{"formula": "K3MnRe2O9", "sg": "No. 164", "xc": "HSE06 hybrid DFT", "theoretical E_gap [eV]": 0.00}
{"formula": "Zn4InAs3", "sg": "R-3m", "xc": "r2SCAN meta-GGA", "interband imaginary permittivity ε″ at 0.5 eV": 1.1, "interband imaginary permittivity ε″ at 0.75 eV": 1.9, "interband imaginary permittivity ε″ at 1 eV": 5.9, "interband imaginary permittivity ε″ at 1.25 eV": 5.9, "interband imaginary permittivity ε″ at 1.5 eV": 5.3, "interband imaginary permittivity ε″ at 2 eV": 15}